[HSE] triclinic Al3InP4S12Se4 (P1): onset energy of strong light absorption (abs. coeff. 10/μm) = 4.029 eV, reflectance (589 nm) = 16.85 %, index of refraction at 589 nm = 2.393, 589 nm extinction coefficient = 0.000, index of refraction at 193 nm = 2.317, 193 nm extinction coefficient = 1.620
[GGA-PBEsol] hexagonal RbHgNO3Cl2 (P63/mmc): effective mass of electrons = 1.04 m_0
[TPSS] hexagonal Hf6FeGa2 (P-62m), at 8 GPa: mean density of states in a window of roughly ±0.2 eV centred on EF = 1.021 states/eV per atom
[HSE] AgCu2PSe4 (I-42m): theoretical lowest direct bandgap = 1.445 eV, harmonic mean of the directional hole effective masses = 0.322 m_0
[GGA-PBEsol] orthorhombic Au2SnBi (Pmma): configurational energy (Pmmn ordering taken as zero) = 22.80 meV per atom
[AM05] monoclinic InAl5As5Sb (Cm), on the lattice of InAl5P5Sb: theoretical bandgap = 0.89 eV
[PBE0-1/3] orthorhombic Ag2GeS2Te (Imm2), +4.5% shear strain between [001] and [100]: theoretical lowest direct bandgap = 2.260 eV
[HSE12s] trigonal NbMo2Se2Te4 (P3m1): mean density of states in a window of roughly ±0.2 eV centred on EF = 0.413 states/eV per atom